Computed values

At the DFT-PBE level, a sheet of BiSBr shows an electron affinity of 5.0 eV.